{"compound": "Na2HgSiS3Se", "space_group": "No. 8", "method": "PBEsol+D3", "E_form [eV atom⁻¹]": -0.9}
{"compound": "ordered ZnSe0.25Te0.75", "space_group": "No. 123", "method": "HSE06", "min. optical phonon freq. at Γ (imag. as negative) [1/cm]": -90.81}
{"compound": "Ba2Sb2O5", "space_group": "No. 14", "method": "HSE06", "ρ [g/cc]": 6.063, "nearest-neighbor distance averaged over all atoms [angstrom]": 2.109, "a-axis lattice constant [angstrom]": 7.221, "lattice constant b [angstrom]": 7.553, "unit-cell edge length c [angstrom]": 6.025, "angle β between the conventional lattice vectors a and c [deg]": 94.35}
{"compound": "VTi3C4", "space_group": "No. 65", "method": "PBEsol", "remark": "without LO-TO splitting", "top zone-centre optical mode [1/cm]": 756}
{"compound": "Zr2CdN", "space_group": "No. 63", "method": "r²SCAN+D3(BJ)+SOC", "density of electronic states g(E) within roughly 0.2 eV on either side of the Fermi level [states/eV per atom]": 0.466}
{"compound": "Mg2GeSiN4", "space_group": "No. 82", "method": "MACE-MPA-0+D3(BJ) (machine-learned potential)", "polycrystalline shear modulus in the Voigt-Reuss-Hill approximation [GPa]": 90.85, "Young's modulus (Voigt–Reuss–Hill average) [GPa]": 230.4, "elastic stiffness constant C11 [GPa]": 256.0, "elastic stiffness constant C12 [GPa]": 112.5, "elastic stiffness constant C13 [GPa]": 142.6, "elastic stiffness constant C33 [GPa]": 189.8}
{"compound": "TiNbRu4Rh2Al4", "space_group": "No. 12", "method": "PBEsol", "volume [Å3/atom]": 14}
{"compound": "AgInGeTe2S2", "space_group": "No. 5", "method": "PBEsol", "electron band mass [m_0]": 0.43}
{"compound": "SnPtS2Se2", "space_group": "No. 164", "method": "r2SCAN", "theoretical energy band gap [eV]": 0.5}
{"compound": "Ba2Ni3Ga", "space_group": "No. 25", "method": "PET-OMat-S (machine-learned potential)", "bulk modulus B_0 [GPa]": 48}
{"compound": "V2Ta3", "space_group": "No. 166", "method": "PBEsol+DMFT", "maximum long-time d-shell magnetic moment in the paramagnetic phase [μB]": 0.459, "maximum instantaneous local moment of a d shell [μB]": 1.900, "mass enhancement m*/m": 1.261}
{"compound": "BaSrAuBi", "space_group": "No. 216", "method": "PBEsol", "volume [Å3/atom]": 32}
{"compound": "CuAu-type CuGaS2", "system": "on the lattice of CuAlS2", "experiment": "unstrained CuGaS2 (chalcopyrite, I-42d): band gap 2.44 eV", "method": "HSE06", "theoretical energy band gap [eV]": 1.8}
{"compound": "Li2BeGeSe4", "space_group": "I-4", "system": "on the lattice of Li2BeSiSe4", "method": "r²SCAN+D3(BJ)", "theoretical energy band gap [eV]": 2.3}
{"compound": "CaScCu2Si2", "space_group": "No. 164", "method": "PBEsol", "E_form [eV atom⁻¹]": -0.6}
{"compound": "Ta2NbC3", "space_group": "No. 71", "method": "PBEsol", "polycrystalline longitudinal sound velocity [km/s]": 7.162, "polycrystalline shear wave velocity [km/s]": 4.252, "Debye temperature from elastic constants [K]": 631.0}